First-principles data

| Crystal | Space group | Case | Method | Remark | Result |
|---|---|---|---|---|---|
| Hg2Cu4SiGeS4Se4 | P1 | (010) biaxial strain, ε_∥ = -2.4%, ε_⊥ = 0 | PET-MAD-S 1.6 (machine-learned potential) | - | E_strained − E_unstrained 12.48 meV atom⁻¹; average in-plane normal stress (+ tensile, − compressive) -4.167 GPa |
| Zn3Cd3S2Se4 | Pm | (001) biaxial strain, ε = +0.8% | Stillinger-Weber (force field) | - | E_strained − E_unstrained 1.288 meV atom⁻¹; average in-plane normal stress (+ tensile, − compressive) 1.050 GPa |
| NiFe3 | P2/m | uniaxial [100] strain of +2% | SevenNet-l3i5 (machine-learned potential) | - | E_strained − E_unstrained 3.327 meV atom⁻¹; uniaxial stress σ (positive in tension) 4.410 GPa |
| Ba6Ni5O15 | R32 | +2% biaxial strain in the (10-10) plane, other dimensions held | PET-OMat-S (machine-learned potential) | - | E_strained − E_unstrained 8.003 meV atom⁻¹; average in-plane normal stress (+ tensile, − compressive) 4.246 GPa |
| BaSiO3 | P2_12_12_1 | (100) biaxial strain, ε = -1.2% | DFT-PBEsol | - | E_strained − E_unstrained 1.814 meV atom⁻¹; average in-plane normal stress (+ tensile, − compressive) -1.323 GPa |
| SnZnSCl2 | Cmcm | uniaxial [001] strain of +1.6% | r²SCAN+rVV10 | - | E_strained − E_unstrained 0.530 meV atom⁻¹; uniaxial stress σ (positive in tension) 0.547 GPa |
| Cd2ZnCo2La4 | Pm | (001) biaxial strain, ε = +1.5% | MACE-MPA-0 (machine-learned potential) | - | E_strained − E_unstrained 2.587 meV atom⁻¹; average in-plane normal stress (+ tensile, − compressive) 1.066 GPa |
| ScYN2 | C2 | (010) biaxial strain, ε_∥ = +2%, ε_⊥ = 0 | MACE-MPA-0+D3(BJ) (machine-learned potential) | - | E_strained − E_unstrained 15.18 meV atom⁻¹; average in-plane normal stress (+ tensile, − compressive) 8.916 GPa |
| ZnAuAgSiS4 | I-4 | (001) biaxial strain, ε = +1% | DFT-PBEsol | - | E_strained − E_unstrained 0.758 meV atom⁻¹; average in-plane normal stress (+ tensile, − compressive) 0.642 GPa |
| D019 Co3W | P6_3/mmc | (0001) biaxial strain, ε = -1.2% | PET-OMat-S (machine-learned potential) | - | E_strained − E_unstrained 5.816 meV atom⁻¹; average in-plane normal stress (+ tensile, − compressive) -6.931 GPa |
| AlFe3Ti2 | P4/mmm | uniaxial [001] strain of +2% | EAM (force field) | - | E_strained − E_unstrained 0.569 meV atom⁻¹; uniaxial stress σ (positive in tension) 0.629 GPa |
| ScLu3Sb4 | Pm-3m | uniaxial [111] strain of +3% | r²SCAN+rVV10 | doubtful | E_strained − E_unstrained 3.781 meV atom⁻¹ |
| CuPt4Ni3 | P4/mmm | uniaxial [001] strain of +3% | DFT-HSE06 | doubtful | E_strained − E_unstrained 5.278 meV atom⁻¹; uniaxial stress σ (positive in tension) 3.947 GPa |
| In3S4 | Fd-3m | -1% biaxial strain in the (001) plane | SevenNet-0 (machine-learned potential) | - | E_strained − E_unstrained 0.317 meV atom⁻¹; average in-plane normal stress (+ tensile, − compressive) -0.208 GPa |
| ordered Cd0.5Mg0.5Se | P3m1 | +2.4% shear deformation between [11-20] and [1-100] | DFT-PBEsol | - | E_strained − E_unstrained 0.688 meV atom⁻¹; shearing stress 0.336 GPa |
| Bi2TeO6 | Cmce | -2% biaxial strain in the (100) plane | DFT-r2SCAN | doubtful | E_strained − E_unstrained 8.869 meV atom⁻¹ |